First-principles data

Q: What does r2SCAN give for the (1 0 2) face of Sr₂Sc₂B₄O₁₁ (space group P1̄)?
A: The surface energy is 0.7 J/m².

Q: What does an optimally tuned hybrid give for Al₂CO (aluminum monoxycarbide) (space group R3̄m)?
A: The calculated band gap is 2.1 eV.

Q: What does r2SCAN give for the (1 0 1) face of RhPrGe₃ (space group I4mm)?
A: The surface energy is 1.1 J/m².

Q: What does r2SCAN give for W₇Ta (space group P4/mmm)?
A: The ratio of the second-greatest to the greatest of the three principal plasma energies is 1, the share of sunlight that a flat surface absorbs is 38 %, the transmittance of daylight through a film 200 nm thick is 0.00 %, the plasmonic quality −ε1/ε2 at 555 nm is 0.00, the reflectance at 555 nm is 54 % and the contrast of the reflectance between polarisations at 555 nm is 1 points.